| Crystal | Symmetry | Case | Functional | Remark | E_f [eV] |
|---|---|---|---|---|---|
| InGa2Al3N6 | P1 | V(Ga)^0 (site 1 of 2), 24-atom cell, from the pure elements | r2SCAN meta-GGA | - | 7.11 |
| Al2AsP | P3m1 | Al(P)^0 (site 1 of 2), 32-atom cell, from the pure elements | PET-OMat-S (machine-learned potential) | - | 3.83 |
| Na6LiAgS4 | P-1 | V(Na)^0 (4-fold site), 24-atom cell, from the pure elements | MACE-MPA-0 (machine-learned potential) | - | 2.26 |
| Bi2Te3 | R-3m | neutral Bi-on-Te antisite (6-fold site), 35-atom cell, Te-rich | r2SCAN+D4 | doubtful: it includes the strain energy of another functional's geometry | 2.14 |
| MoSeTe | P63mc | neutral Mo-on-Te antisite, 24-atom cell, from the pure elements | rev-vdW-DF2 | - | 4.17 |
| Ti5Ge3 | P63/mcm | Ti(i)^0, 32-atom cell, Ti-rich | PET-MAD-S 1.6 (machine-learned potential) | - | 2.46 |
| SiGe | Imm2 | V(Si)^0 (site 3 of 5), 30-atom cell, Si-rich | DFT (PBEsol) | - | 2.66 |
| Y2BiO2 | I4/mmm | C(i)^0, under -0.75% of biaxial strain in the (001) plane (on the ordered crystal's own axes), 25-atom cell, from the pure elements | DFT (PBEsol) | - | 3.71 |
| WMo3N4 | P-6m2 | neutral H interstitial, 32-atom cell, from the pure elements | DFT (PBE) | - | 1.71 |
| D023 zirconium trialuminide | - | V(Al)^0 (site 3 of 3), 32-atom cell, Zr-rich | DFT (PBEsol) | - | 1.25 |
| CaMn2Sb2 | P-3m1 | V(Sb)^0, under -2.4% of biaxial strain in the (0001) plane (on the ordered crystal's own axes), 30-atom cell, from the pure elements | MACE-MPA-0 (machine-learned potential) | - | 2.05 |
| In3GaAl2N6 | Cm | O(i)^0, 36-atom cell, from the pure elements | vdW-DF-C09 | doubtful: it includes the strain energy of another functional's geometry | -0.18 |
| Al4As3Sb | Cm | H(i)^0, under +1.2% of biaxial strain in the (10-10) plane (on the ordered crystal's own axes), 32-atom cell, from the pure elements | PET-OMat-S (machine-learned potential) | doubtful | 1.15 |
| GaBBi2 | P3m1 | V(B)^0, 36-atom cell, from the pure elements | DFT (PBE) | - | -2.39 |
| GeSi5N8 | Pm | neutral Si-on-N antisite (site 8 of 8), 28-atom cell, from the pure elements | DFT (PBEsol) | - | 8.44 |
| PbSnSe2 | P4/nmm | H(i)^0, 32-atom cell, from the pure elements | DFT (PBE) | doubtful | 1.17 |
| nickel cobalt sulphide | I41/amd | Ni(S)^0, 28-atom cell, from the pure elements | PET-OMat-S (machine-learned potential) | - | 2.62 |
| VTaNbC3 | P3m1 | C(i)^0, 24-atom cell, from the pure elements | r2SCAN meta-GGA | - | 3.63 |
| L11 PtCu | R-3m | neutral Pt-on-Cu antisite, 32-atom cell, Pt-rich | DFT (PBE) | - | 0.04 |
| ZrTi3O8 | Cmmm | Zr(Ti)^0 (site 1 of 2), 48-atom cell, from the pure elements | DFT (PBE) | doubtful: it includes the strain energy of another functional's geometry | -0.33 |
| rock-salt hafnium(III) nitride | - | V(N)^0, 32-atom cell, N-rich | PET-OMAD-S (machine-learned potential) | - | 3.25 |
| MgCoO2 | Pmn21 | Co(Mg)^0, 32-atom cell, from the pure elements | r2SCAN meta-GGA | not the ground state; doubtful: it includes the strain energy of another functional's geometry | 3.56 |
| HgZnTe2 | R3m | V(Zn)^0, under +2.4% of biaxial strain in the (0001) plane ({111} on the underlying cubic axes), 28-atom cell, from the pure elements | PET-OMat-S+D3(BJ) (machine-learned potential) | - | 1.70 |
| W3MoS8 | Pmm2 | V(W)^0 (site 2 of 3), 24-atom cell, from the pure elements | PBE+D3(BJ) | - | 6.44 |